Calculated properties

compound & symmetry & system & functional & net spin magnetic moment per cell [μB] & largest atomic spin magnetic moment [μB] \\
\hline
InGaS₃ & R3c & lead incorporated on the gallium sublattice, 1 in 8 & hybrid DFT (HSE06) & 1 & 0.093 \\